According to HSE06, Cs3Pb2Cl9 in P-3m1 has a calculated E_gap with SO coupling of 0.00 eV.
According to r²SCAN+rVV10, BaTeSe2 in C222 has a Se 4p PDOS per atom integrated over occupied states of 4.8 and a band center ε_4p − EF of occupied Se states of -2.64 eV.
At the r2SCAN level, MgVPd6 in P4/mmm shows a N_3d(EF) of V in states/(eV·V atom) of 0.95 and a N_4d(EF) of Pd in states/(eV·Pd atom) of 0.60.
At the r2SCAN level, Pt13Ag3 in Amm2 shows a formation energy of 0.0 eV/atom.